Simulation summary

LiTiAs (P63/mmc) by r²SCAN -> net moment 0.50 μB per atom
MnIn30HfO48 (R-3) by r²SCAN -> density 7.06 g/cm³, energy above competing phases 13 meV/atom, cohesive energy 4.64 eV/atom, states at Fermi level 0.07 per eV per atom
Nb6SbTe (Pm-3), interstitial O (O(i)) by r²SCAN (remark: in a cell of 16 atoms) -> binding energy of one added O atom 2.21 eV, volume that one added O atom takes up 11.6 Å³
W13PbAs2 (P4/mmm) by r²SCAN -> net moment 0.00 μB per atom
Mg5Ta4O15 (P1) by HSE06 -> bulk modulus in HSE06 173 GPa, shear modulus in HSE06 94 GPa, Young's modulus in HSE06 239 GPa
Mg2S2Cl3 (C2) by r²SCAN -> energy of formation -1.55 eV per atom
CaLaAl2O5F (Pmma) by r²SCAN -> energy of formation -3.55 eV per atom
PdZr4Te8 (P-3m1) by r²SCAN -> shear modulus 25 GPa, Young's modulus 63 GPa